Simulation summary

formula; symmetry; case; functional; remark; result
a shorted capacitor of polar (Pca21) HfO2 (001) between RhAl(110) electrodes; -; 8 cation planes thick, CsCl-type RhAl strained to fit the film, abrupt single-domain model, polarization counted from cubic fluorite, polarized from bottom to top, with one O moved from the film's outermost layer into the electrode at the top interface, one per 79 Å², neutral cell; PBEsol with a finer k-mesh on r2SCAN+rVV10 geometries; "the same calculation in r2SCAN+rVV10 missed its lab check; an electrode reconstructed"; total-energy change for uptake of that oxygen atom by the electrode 2.82 eV
rhodium aluminide; No. 221; vacancy-mediated migration of Bi, on Al's site, paired with a vacancy of Al; r2SCAN meta-GGA; -; "QTAIM charge of Bi in the ground-state configuration 0.49 e; m_Bi, lowest-energy state 0 μ_B; relaxation volume in the lowest-energy state 6.7 Å^3; shortest Bi-Rh distance in the lowest-energy state 2.62 Å; shortest Bi-Al distance in the lowest-energy state 3.06 Å"
the reaction Ru(dmbd)(CO)3(g) + 2 HCHO(g) → Ru(s) + 3 C2H2(g) + 5 CO(g) + 4 H2(g); -; dmbd: 2,3-dimethylbutadiene; r2SCAN+rVV10//rev-vdW-DF2; this method missed its lab check, putting depositions too far uphill; "ΔE_rxn (electronic) 12.22 eV; reaction free energy ΔG(T = 200 °C, pi = 1 bar for each gas) 4.94 eV; reaction free energy ΔG(T = 300 °C, pi = 1 bar for each gas) 3.67 eV; reaction free energy ΔG(T = 400 °C, pi = 1 bar for each gas) 2.40 eV"
Cu; Fm-3m; Ru-Ti pair (Ru on Cu's site and Ti on Cu's site), 108-site supercell, 3.61 Å apart, on lattice sites 3.57 Å apart, sharing 4 host neighbours; r2SCAN meta-GGA; -; "μ(Ru) 0.00 μ_B; μ(Ti) 0.00 μ_B"
the gas-phase ligand exchange Ru(C2H5)Cp(CO)2 + Al(CH3)3 → Ru(C2H5)(CH3)(CO)2 + Al(CH3)2Cp; -; -; r2SCAN-D4//ωB97X-D3(BJ) (ωB97X-V for some structures); not checked against measurements; molar reaction enthalpy ΔrH at T = 298 K 160.1 kJ/mol
H-transfer step from adsorbed CHCCCHCCHO to the Ir(100) surface, CHCCCHCCHO* → CHCCCHCCO* + H*; -; -; optB88-vdW//rev-vdW-DF2; the same calculation in rev-vdW-DF2 missed its lab check; activation energy from the adsorbed reactant 0.69 eV
hafnium zirconate; No. 7; pair made of a substitutional N impurity at the O site and a substitutional W impurity at the Hf site, an ordered alloy, in its lowest form at each charge; DD-r2SCAN; not checked against measurements; "trap level Et − Ev (0/+) 4.00 eV; pressure coefficient of the (+1/0) transition level relative to the valence band maximum 28 meV/GPa; pressure coefficient of EC − ε(+1/0) -15 meV/GPa"
β-gallia; No. 12; pair made of a substitutional Li impurity at the Ga site and the O vacancy, charge -1, spin 1/2, on the O site with 3 Ga at a mean 1.91 Å and the Ga site with 6 O at a mean 2.00 Å, about C1 symmetry, nucleus: O with 3 Ga at 1.84 to 1.94 Å, 1.86 Å from the atom with the most spin; HSE06 hybrid DFT; this charge is never the stable one; p-projected spin magnetization within the atom's PAW sphere 0.055 electrons